Calculated properties

rev-vdW-DF2 predicts that atomic F on RuSi(110) (CsCl structure, Ru/Si termination) precovered with 3.1 Cl nm⁻² (surface cell area 0.97 nm²) has a shortest interfacial F–Si bond, adsorbate F to surface Si of 1.63 Å.